DFT results

With harmonic transition-state theory on RPBE//rev-vdW-DF2, we obtain for dissociation of adsorbed SiF3CH3 into adsorbed CH3 and SiF3 on the (110) surface of tetragonal MoSi2, Mo/Si-terminated (remark: DFT didn't follow the whole path; the reactant is unbound in this method, so this means little) a log₁₀ of the forward rate constant kf (s⁻¹) at 200 °C of -2.0, a log₁₀ of the forward rate constant kf (s⁻¹) at 300 °C of 0.3 and a log₁₀ of the forward rate constant kf (s⁻¹) at 400 °C of 1.9.

With harmonic transition-state theory on RPBE//rev-vdW-DF2, we obtain for Hf(NH)Cl4* → Hf(HCl)NCl3* on Hf/N-terminated HfN(100) (remark: a lower path, on which other bonds change too, may exist; only an estimate, as no saddle converged) a log₁₀ of the forward rate constant kf (s⁻¹) at 200 °C of -17.8, a log₁₀ of the forward rate constant kf (s⁻¹) at 300 °C of -12.1, a log₁₀ of the forward rate constant kf (s⁻¹) at 400 °C of -8.1 and a log₁₀ of the backward rate constant kb (s⁻¹) at 300 °C of 6.9.

With harmonic transition-state theory on r2SCAN+rVV10//rev-vdW-DF2, we obtain for the reaction Sc(Me-amd)Cp2* → Sc(CH3NC(CH3)NCH2)Cp2* + H* on Al/Sc-terminated Al3Sc(111) precovered with 15.3 Al per nm² (2.03 nm² cell, Me-amd: N,N'-dimethylacetamidinate) (remark: the same calculation in rev-vdW-DF2 missed its lab check on clean surfaces' barriers; the surface itself rearranges; the layer rearranges into a higher form than its reference, and a lower one may exist; only an estimate, as no saddle converged; may be too fast, as any rise to the separated fragments isn't counted) a log₁₀ of the forward rate constant kf (s⁻¹) at 200 °C of -2.6, a log₁₀ of the forward rate constant kf (s⁻¹) at 300 °C of -0.1, a log₁₀ of the forward rate constant kf (s⁻¹) at 400 °C of 1.7 and a log10 of the reaction probability per gas-surface collision at 300 °C of -11.8.

With harmonic transition-state theory on optB88-vdW//rev-vdW-DF2, we obtain for the decomposition of surface-bound Rh(CH2CHCH2)2 to surface-bound Rh(CH2CHCH2)(CH2CHCH) and hydrogen adatom on Rh(100) (remark: the same calculation in rev-vdW-DF2 missed its lab check on barriers) a log₁₀ of the forward rate constant kf (s⁻¹) at 200 °C of 9.4, a log₁₀ of the forward rate constant kf (s⁻¹) at 300 °C of 10.1, a log₁₀ of the forward rate constant kf (s⁻¹) at 400 °C of 10.6 and a log10(k_rev/s⁻¹) at 300 °C, per site at unit coverages of 6.9.

With harmonic transition-state theory on RPBE//rev-vdW-DF2, we obtain for the reaction Ta(HN(CH3)2)(N(CH3)2)4(NH2)* → Ta(N(CH3)2)4(NH2)* + HN(CH3)2* on N-terminated ε-TaN(10-11) a log₁₀ of the forward rate constant kf (s⁻¹) at 200 °C of 12.4, a log₁₀ of the forward rate constant kf (s⁻¹) at 300 °C of 12.6, a log₁₀ of the forward rate constant kf (s⁻¹) at 400 °C of 12.8 and a log10(k_rev/s⁻¹) at 300 °C, per site at unit coverages of 1.2.

Calculations on the reaction cyclo[C(CH3)(NCH3)N(CH3)SiH2]* → SiH2N(C(CH3)(NCH3))(CH3)* on Ni/Si-terminated NiSi(010) (axes b < a < c) with harmonic transition-state theory on RPBE//rev-vdW-DF2 (remark: a bond is so stretched that an adsorbate may be little more than its pieces; the barrier may be far too high, as the path may not begin at the reactant's lowest pose; the path may not begin at the reactant's pose) yield a log₁₀ of the forward rate constant kf (s⁻¹) at 200 °C of 10.0, a log₁₀ of the forward rate constant kf (s⁻¹) at 300 °C of 10.6 and a log₁₀ of the forward rate constant kf (s⁻¹) at 400 °C of 11.0.

Calculations on the elementary step Cu(CH3NC(CH3)NCH2)(ads) → Cu(ads) + CH3NC(CH3)NCH2(ads) on the Cu(111) surface with harmonic transition-state theory on RPBE//rev-vdW-DF2 yield a log₁₀ of the forward rate constant kf (s⁻¹) at 200 °C of 5.5, a log₁₀ of the forward rate constant kf (s⁻¹) at 300 °C of 6.7, a log₁₀ of the forward rate constant kf (s⁻¹) at 400 °C of 7.5 and a log10(k_rev/s⁻¹) at 300 °C, per site at unit coverages of 9.4.

With harmonic transition-state theory on optB88-vdW//rev-vdW-DF2, we obtain for the reaction SiH3N(CH3)2* → SiH2N(CH3)2* + H* on Si-terminated PtSi(011) (axes b < a < c) precovered with 6.3 Cl per nm² (1.58 nm² cell) (remark: the same calculation in rev-vdW-DF2 missed its lab check on clean surfaces' barriers; may be too fast, as any rise to the separated fragments isn't counted) a log₁₀ of the forward rate constant kf (s⁻¹) at 200 °C of -0.4, a log₁₀ of the forward rate constant kf (s⁻¹) at 300 °C of 1.4, a log₁₀ of the forward rate constant kf (s⁻¹) at 400 °C of 2.7 and a log10 of the probability of reaction per impinging gas molecule at 300 °C, provided the layer does not block it of -11.1.

With harmonic transition-state theory on rev-vdW-DF2, we obtain for cleavage of SiH3N(CH3)2* into SiH2N(CH3)2* + H* on a CoSi2(111) slab terminated by Si and pre-covered by 3.4 acac per nm² (1.49 nm² cell, acac: acetylacetonate) (remark: this method missed its lab check on clean surfaces' barriers; the surface itself rearranges; the layer rearranges into a lower form than its reference; an adsorbed state may be short-lived; it may split as it lands; the layer has a lower arrangement that the search missed; counts from the reactant's rearranged layer; the top may be too high, as its layer is in a higher form than the reactant's; may be too fast, as any rise to the separated fragments isn't counted) a log₁₀ of the forward rate constant kf (s⁻¹) at 200 °C of -2.4, a log₁₀ of the forward rate constant kf (s⁻¹) at 300 °C of -0.4 and a log₁₀ of the forward rate constant kf (s⁻¹) at 400 °C of 1.0.

Calculations on the reaction MoOBr* → MoBr* + O* on Si-terminated Mo3Si(110) precovered with 8.9 O per nm² (supercell area of 1.35 nm²) with harmonic transition-state theory on optB88-vdW//rev-vdW-DF2 (remark: the same calculation in rev-vdW-DF2 missed its lab check on clean surfaces' barriers; the surface itself rearranges; the layer has a lower arrangement that the search missed; the layer rearranges into a higher form than its reference, and a lower one may exist) yield a log₁₀ of the forward rate constant kf (s⁻¹) at 200 °C of 4.7, a log₁₀ of the forward rate constant kf (s⁻¹) at 300 °C of 6.2 and a log₁₀ of the forward rate constant kf (s⁻¹) at 400 °C of 7.2.

With harmonic transition-state theory on r2SCAN+rVV10//rev-vdW-DF2, we obtain for the reaction Ru(C2H5)Cp(CO)2* → RuCp(CO)2* + C2H5* on Ru(0001) precovered with 10.1 O per nm² (supercell area of 1.59 nm²) (remark: the same calculation in rev-vdW-DF2 missed its lab check on clean surfaces' barriers; may be too fast, as any rise to the separated fragments isn't counted) a log₁₀ of the forward rate constant kf (s⁻¹) at 200 °C of 1.6, a log₁₀ of the forward rate constant kf (s⁻¹) at 300 °C of 3.8 and a log₁₀ of the forward rate constant kf (s⁻¹) at 400 °C of 5.4.

Calculations on the reaction HCl* → Cl* + H* on Si-terminated IrSi(011) (axes b < a < c) precovered with 8.9 Cl per nm² (supercell area of 1.57 nm²) with harmonic transition-state theory on RPBE//rev-vdW-DF2 yield a log₁₀ of the forward rate constant kf (s⁻¹) at 200 °C of 2.3, a log₁₀ of the forward rate constant kf (s⁻¹) at 300 °C of 3.8, a log₁₀ of the forward rate constant kf (s⁻¹) at 400 °C of 4.8 and a log10(k_rev/s⁻¹) at 300 °C, per site at unit coverages of 6.3.

Calculations on the elementary step CH3NCH* → CH3N* + CH* over Al/Cu-terminated CuAl2(101) (θ phase) with harmonic transition-state theory on r2SCAN+rVV10//rev-vdW-DF2 (remark: the same calculation in rev-vdW-DF2 missed its lab check on barriers; a lower path, on which other bonds change too, may exist) yield a log₁₀ of the forward rate constant kf (s⁻¹) at 200 °C of -4.4, a log₁₀ of the forward rate constant kf (s⁻¹) at 300 °C of -1.4 and a log₁₀ of the forward rate constant kf (s⁻¹) at 400 °C of 0.7.

Calculations on the reaction Ti(cyclo[CCHCHCHCH])(CH3)2(Cp)* → Ti(CH3)2(Cp)* + cyclo[CCHCHCHCH]* on Si/Ti-terminated Ti5Si3(0001) with harmonic transition-state theory on r2SCAN+rVV10//rev-vdW-DF2 (remark: the same calculation in rev-vdW-DF2 missed its lab check on barriers; run without spin, with rev-vdW-DF2's change with spin added; the program warned about an electronic state; an adsorbate's ring lies on the surface, and has nearly left its metal) yield a log₁₀ of the forward rate constant kf (s⁻¹) at 200 °C of -0.7, a log₁₀ of the forward rate constant kf (s⁻¹) at 300 °C of 1.7 and a log₁₀ of the forward rate constant kf (s⁻¹) at 400 °C of 3.5.

With harmonic transition-state theory on r2SCAN+rVV10//rev-vdW-DF2, we obtain for loss of one F atom from adsorbed PF2 to the surface, forming PF* and F*, on Si-terminated Mo5Si3(110) (remark: the same calculation in rev-vdW-DF2 missed its lab check on barriers) a log₁₀ of the forward rate constant kf (s⁻¹) at 200 °C of 2.9, a log₁₀ of the forward rate constant kf (s⁻¹) at 300 °C of 4.6, a log₁₀ of the forward rate constant kf (s⁻¹) at 400 °C of 5.8 and a log10(k_rev/s⁻¹) at 300 °C, per site at unit coverages of 4.5.

Calculations on the reaction Ru(Me-amd)2(CO)2* → Ru(Me-amd)(CO)2* + Me-amd* on Al-terminated RuAl(100) precovered with 14.9 Al per nm² (1.61 nm² cell, Me-amd: N,N'-dimethylacetamidinate) with harmonic transition-state theory on rev-vdW-DF2 (remark: this method missed its lab check on clean surfaces' barriers; the surface itself rearranges; the layer is metastable; DFT didn't follow the whole path; may be too fast, as any rise to the separated fragments isn't counted) yield a log₁₀ of the forward rate constant kf (s⁻¹) at 200 °C of 5.7, a log₁₀ of the forward rate constant kf (s⁻¹) at 300 °C of 6.7, a log₁₀ of the forward rate constant kf (s⁻¹) at 400 °C of 7.5 and a log10 of the reaction probability per gas-surface collision at 300 °C of 0.0.

Calculations on the reaction AlH(iPr-amd)* → AlH* + iPr-amd* on Al/Cu-terminated η2-CuAl(001) (axes b < c < a) (iPr-amd: N,N'-diisopropylacetamidinate) with harmonic transition-state theory on rev-vdW-DF2 (remark: this method missed its lab check on barriers; the barrier may be far too high, as the path may not begin at the reactant's lowest pose) yield a log₁₀ of the forward rate constant kf (s⁻¹) at 200 °C of 3.9, a log₁₀ of the forward rate constant kf (s⁻¹) at 300 °C of 5.7, a log₁₀ of the forward rate constant kf (s⁻¹) at 400 °C of 7.0 and a log10(k_rev/s⁻¹) at 300 °C, per site at unit coverages of 5.0.

Calculations on the Langmuir–Hinshelwood step from Ir(acac)3* and O* to Ir(CH3C(O)CHC(CH2)O)(acac)2* and OH* on Ir(100) (acac: acetylacetonate) with harmonic transition-state theory on optB88-vdW//rev-vdW-DF2 (remark: the same calculation in rev-vdW-DF2 missed its lab check on barriers; the barrier may be too low, as DFT didn't follow the whole path) yield a log10 k_fwd (s⁻¹ per site, unit coverages) at 200 °C of 4.7, a log10 k_fwd (s⁻¹ per site, unit coverages) at 300 °C of 5.9, a log10 k_fwd (s⁻¹ per site, unit coverages) at 400 °C of 6.9 and a log10(k_rev/s⁻¹) at 300 °C, per site at unit coverages of -6.3.

With harmonic transition-state theory on rev-vdW-DF2, we obtain for the reaction SiFN(CH3)2* → N(CH3)2* + SiF* on Si/Ti-terminated C54-TiSi2(131) (axes a < b < c) (remark: this method missed its lab check on barriers) a log₁₀ of the forward rate constant kf (s⁻¹) at 200 °C of 9.4, a log₁₀ of the forward rate constant kf (s⁻¹) at 300 °C of 10.1, a log₁₀ of the forward rate constant kf (s⁻¹) at 400 °C of 10.6 and a log10(k_rev/s⁻¹) at 300 °C, per site at unit coverages of 11.1.

With harmonic transition-state theory on optB88-vdW//rev-vdW-DF2, we obtain for the reaction Ti(CH3CH(CH3)O)2N* → Ti(CH3CH(CH3)O)N* + CH3CH(CH3)O* on N/Ti-terminated TiN(100) (remark: the same calculation in rev-vdW-DF2 missed its lab check on barriers) a log₁₀ of the forward rate constant kf (s⁻¹) at 200 °C of -6.2, a log₁₀ of the forward rate constant kf (s⁻¹) at 300 °C of -3.0, a log₁₀ of the forward rate constant kf (s⁻¹) at 400 °C of -0.8 and a log10(k_rev/s⁻¹) at 300 °C, per site at unit coverages of 8.8.

With harmonic transition-state theory on r2SCAN+rVV10//rev-vdW-DF2, we obtain for Si2H6(ads) → SiH3SiH2(ads) + H(ads) on WSi2(112) (tetragonal, Si termination, Cl precoverage 8.0 nm⁻²) (supercell area of 1.24 nm²) (remark: the same calculation in rev-vdW-DF2 missed its lab check on clean surfaces' barriers; the surface itself rearranges; the layer has a lower arrangement that the search missed; the saddle has no imaginary mode on a rigid slab; may include a further rebuilding of the surface) a log₁₀ of the forward rate constant kf (s⁻¹) at 200 °C of 5.3, a log₁₀ of the forward rate constant kf (s⁻¹) at 300 °C of 6.1 and a log₁₀ of the forward rate constant kf (s⁻¹) at 400 °C of 6.7.

With harmonic transition-state theory on rev-vdW-DF2, we obtain for the decomposition of surface-bound CoH(PF3)3 to surface-bound Co(PF3)3 and hydrogen adatom on Co(0001) (remark: this method missed its lab check on barriers) a log₁₀ of the forward rate constant kf (s⁻¹) at 200 °C of 10.1, a log₁₀ of the forward rate constant kf (s⁻¹) at 300 °C of 10.5 and a log₁₀ of the forward rate constant kf (s⁻¹) at 400 °C of 10.8.

Calculations on the dissociation step *(CH3)2NNH2 → *N(CH3)2 + *NH2 on O/Mo(110) with 10.7 O atoms per nm² already on the surface (supercell area of 1.12 nm²) with harmonic transition-state theory on rev-vdW-DF2 (remark: this method missed its lab check on clean surfaces' barriers; the layer rearranges into a higher form than its reference, and a lower one may exist; the layer has a lower arrangement that the search missed) yield a log₁₀ of the forward rate constant kf (s⁻¹) at 200 °C of 6.8, a log₁₀ of the forward rate constant kf (s⁻¹) at 300 °C of 8.0 and a log₁₀ of the forward rate constant kf (s⁻¹) at 400 °C of 8.8.

Calculations on the reaction CH3C(O)2CHC(CH3)O* → CH3C(CH)O* + CH3C(O)O* on Pt(111) with harmonic transition-state theory on optB88-vdW//rev-vdW-DF2 (remark: the same calculation in rev-vdW-DF2 missed its lab check on barriers) yield a log₁₀ of the forward rate constant kf (s⁻¹) at 200 °C of 11.9, a log₁₀ of the forward rate constant kf (s⁻¹) at 300 °C of 12.1, a log₁₀ of the forward rate constant kf (s⁻¹) at 400 °C of 12.2 and a log10(k_rev/s⁻¹) at 300 °C, per site at unit coverages of -2.6.